Computed values

RPBE//rev-vdW-DF2 predicts that CH2CHCHCO* + O* → CHCHCHCO* + OH* on Ru(0001) (remark: not checked against measurements) has a reaction energy with each species adsorbed separately of 0.43 eV. optB88-vdW//rev-vdW-DF2 predicts that the reaction CHCHC* → CHC* + CH* on Mo(110) (remark: not checked against measurements) has a reaction energy with each species adsorbed separately of -0.91 eV. HSE06-D3(BJ)//r²SCAN+rVV10 gives the reaction O-H* + MoO2Br2 → O-MoOBr2(OH)* on a-SiO2 (4.1 OH/nm²) (1.45 nm² cell) (remark: not checked against measurements; one patch of a glass that a learned potential made; the slab has a lower form) an E(adsorbed products) − E(separated reactants) of -0.34 eV.